{"formula": "ZnTe", "sg": "F-43m", "case": "cleavage on the (111) plane, cut between atomic planes 2.65 Å apart, with Zn outermost on one side and Te on the other", "xc": "PBEsol on rescaled r2SCAN geometries", "remark": "not checked against measurements", "maximum traction under rigid separation (estimated at the r2SCAN peak-traction opening) [GPa]": 10.2}
{"formula": "PbTe", "sg": "Fm-3m, cubic", "case": "mode I cleavage on (111), cut between atomic planes 1.89 Å apart, with Te outermost on one side and Pb on the other", "xc": "DFT (r2SCAN)", "remark": "not checked against measurements", "peak tensile stress in unrelaxed cleavage [GPa]": 9.99, "opening δ at σ_max [angstrom]": 0.97}